DFT results

wurtzite AlN (space group P63mc), Bi on Al's site, charge +2
functional: DFT-r2SCAN
Bi-N bond length (3 nearest N atoms): 2.09 Å
Bi–N stretching force constant for the 3 nearest N neighbors: 14.8 eV/Å²
4th shortest Bi–N interatomic distance: 2.11 Å
Bi–N stretching force constant for the 4th nearest N atom: 12.9 eV/Å²